Computed values

We ran r2SCAN molecular dynamics on a recoiling Te atom in Sb2Te3 (tetradymite structure, bonded to 6 Sb, 140-atom cell at 0 K, at r2SCAN+rVV10's lattice, kicked along [0.61 -1 0.39 -0.08], 37° from pointing at a bonded neighbour, on a line that passes 1.6 Å from the Te atom 4.0 Å ahead, one trajectory after a recoil of 20.6 eV) and found that its PKA kinetic energy at t = 78.21 fs is 3.84 eV, its PKA kinetic energy at t = 117.59 fs is 0.23 eV, its PKA kinetic energy at t = 179.64 fs is 0.42 eV, its PKA kinetic energy at t = 262.14 fs is 0.60 eV, its PKA kinetic energy at t = 397.14 fs is 0.15 eV and its PKA kinetic energy at t = 592.14 fs is 0.85 eV.
We ran r2SCAN molecular dynamics on a recoiling Al atom in AlSb [F-43m] (bonded to 4 Sb, 144-atom cell at 0 K, kicked about 3° off [110], 38° from pointing at a bonded neighbour, on a line that passes 0.2 Å from the Al atom 4.4 Å ahead, one trajectory after a recoil of 11.9 eV) and found that its PKA kinetic energy at t = 3.67 fs is 11.44 eV, its PKA kinetic energy at t = 4.92 fs is 11.08 eV, its PKA kinetic energy at t = 7.47 fs is 10.03 eV, its PKA kinetic energy at t = 11.6 fs is 7.96 eV, its PKA kinetic energy at t = 16.24 fs is 6.77 eV and its PKA kinetic energy at t = 24.18 fs is 7.49 eV.
We ran r2SCAN molecular dynamics on a recoiling Sb atom in GaSb [F-43m] (bonded to 4 Ga, 144-atom cell at 0 K, kicked about 3° off [110], 33° from pointing at a bonded neighbour, on a line that passes 0.2 Å from the Sb atom 4.3 Å ahead, one trajectory after a recoil of 15.7 eV) and found that its PKA kinetic energy at t = 76.39 fs is 2.42 eV, its PKA kinetic energy at t = 117.43 fs is 0.89 eV, its PKA kinetic energy at t = 174.83 fs is 0.02 eV, its PKA kinetic energy at t = 257.33 fs is 0.07 eV, its PKA kinetic energy at t = 384.83 fs is 1.06 eV and its PKA kinetic energy at t = 579.79 fs is 0.44 eV.
We ran r2SCAN molecular dynamics on a recoiling N atom in boron nitride (BN) [F-43m, #216] (bonded to 4 B, 184-atom cell at 0 K, kicked along [-0.2 -1 -0.57], 29° from pointing at a bonded neighbour, on a line that passes 0.8 Å from the B atom 1.4 Å ahead, one trajectory after a recoil of 35.7 eV) and found that its PKA kinetic energy at t = 2.54 fs is 28.40 eV, its PKA kinetic energy at t = 3.58 fs is 21.65 eV, its PKA kinetic energy at t = 5.3 fs is 14.47 eV, its PKA kinetic energy at t = 8.21 fs is 10.64 eV, its PKA kinetic energy at t = 11.71 fs is 7.24 eV and its PKA kinetic energy at t = 17.1 fs is 2.02 eV.
We ran r2SCAN molecular dynamics on a recoiling In atom in ordered In<sub>0.5</sub>Ga<sub>0.5</sub>As (CuAu-ordered zinc blende structure, bonded to 4 As, 144-atom cell at 0 K, kicked about 3° off [100], 56° from pointing at a bonded neighbour, on a line that passes 1.9 Å from the As atom 4.5 Å ahead, one trajectory after a recoil of 18.8 eV) and found that its PKA kinetic energy at t = 7.02 fs is 18.16 eV, its PKA kinetic energy at t = 11.11 fs is 17.36 eV, its PKA kinetic energy at t = 15.31 fs is 16.32 eV, its PKA kinetic energy at t = 21.85 fs is 14.85 eV, its PKA kinetic energy at t = 33.38 fs is 13.33 eV and its PKA kinetic energy at t = 50.39 fs is 12.01 eV.
When a recoiling O atom in indium gallium zinc oxide (InGaZnO<sub>4</sub>) (layered, Ga/Zn-ordered structure, axes b < a < c, bonded to 1 Ga and 3 In, 182-atom cell at 0 K, kicked along [-0.93 1 -0.13], 51° from pointing at a bonded neighbour, on a line that passes 0.7 Å from the O atom 3.3 Å ahead, one trajectory after a recoil of 20.6 eV) is calculated with r2SCAN molecular dynamics (remark: may be off, as a trajectory didn't conserve energy well), the PKA kinetic energy at t = 312.97 fs is 0.02 eV and the PKA kinetic energy at t = 470.46 fs is 0.02 eV.
We ran r2SCAN molecular dynamics on a recoiling N atom in GaN [P63mc] (wurtzite structure, bonded to 4 Ga, 192-atom cell at 0 K, kicked along [0.11 0.08 -0.19 -1], 10° from pointing at a bonded neighbour, on a line that passes 0.3 Å from the Ga atom 1.9 Å ahead, one trajectory after a recoil of 32.6 eV) and found that its PKA kinetic energy at t = 26.51 fs is 5.35 eV, its PKA kinetic energy at t = 39.06 fs is 3.21 eV, its PKA kinetic energy at t = 59.01 fs is 1.72 eV, its PKA kinetic energy at t = 88.12 fs is 0.66 eV, its PKA kinetic energy at t = 129.72 fs is 1.04 eV and its PKA kinetic energy at t = 196.61 fs is 0.65 eV.